When a Zn atom (bonded to 4 O; 3.37 Å from the defect) at interstitial H (charge -1; as a hydroxyl; nearest metals Zn at 2.5 Å, Zn at 2.6 Å, In at 2.8 Å, Ga at 3.0 Å and In at 3.2 Å) in amorphous indium gallium zinc oxide with an atomic ratio of In:Ga:Zn = 2:1:3 is calculated with DFT-r2SCAN (remark: such values missed their lab check; a learned potential made the glass; it may ionize in a larger cell; metals trap two of the electrons, and in HSE06 such forms are almost never as stable as charge +1; includes a lasting rearrangement of the glass), the ⁶⁷Zn quadrupolar coupling constant C_Q is -23.2 MHz and the electric field gradient asymmetry parameter is 0.23.
When a Zn atom (bonded to 4 O; 3.97 Å from the defect) at an O vacancy holding one H (charge -1; as H on metal; the missing O was bonded to 1 Ga and 2 Zn; nearest metals Zn at 1.3 Å, Zn at 2.0 Å, Ga at 2.7 Å, Ga at 3.2 Å and Ga at 3.4 Å) in a-GaZnO (Ga:Zn = 1:2) is calculated with DFT-r2SCAN (remark: such values missed their lab check; a learned potential made the glass; metals trap two of the electrons, and in HSE06 such forms are almost never as stable as charge +1), the ⁶⁷Zn quadrupolar coupling constant C_Q is 21.8 MHz and the electric field gradient asymmetry parameter is 0.30.
We ran HSE06 on r2SCAN geometries on a Zn atom (bonded to 4 O at 1.93 to 2.06 Å) in a-GaZnO (Ga:Zn = 1:5) (quenched, defect-free, sample ID 5) (remark: such values missed their lab check; a learned potential made the glass) and found that its ⁶⁷Zn quadrupolar coupling constant C_Q is 14.0 MHz.
We ran HSE06 on r2SCAN geometries on a Zn atom (bonded to 4 O; 3.32 Å from the defect) at an O vacancy (charge +2; the missing O was bonded to 1 In and 3 Zn; nearest metals Zn at 2.2 Å, In at 2.3 Å, Zn at 2.3 Å, Zn at 2.5 Å and Zn at 3.3 Å) in amorphous In-Zn oxide (In:Zn = 1:5) (remark: such values missed their lab check; a learned potential made the glass) and found that its ⁶⁷Zn quadrupolar coupling constant C_Q is 20.2 MHz.